| crystal | method | remark | log10 of an upper bound on the high-pressure rate constant in s⁻¹ at 200 °C | log10 of an upper bound on the high-pressure rate constant in s⁻¹ at 300 °C | log10 of an upper bound on the high-pressure rate constant in s⁻¹ at 400 °C |
|---|---|---|---|---|---|
| gas-phase reaction Ru(C5Me5)2 → Ru(C5Me5) + C5Me5 | a collision-limit estimate on ωB97M-V//PBE0-D3(BJ) | not checked against measurements | -43.6 | -32.2 | -24.2 |